DFT results

With MACE-MPA-0 (machine-learned potential), we obtain for NaLaHfTiO6 in No. 216 a formation energy of -3.24 eV per atom.